formula  symmetry  case  method  surface energy [J/m²]
rock salt VH  #225  (110)-oriented surface  r²SCAN  2.18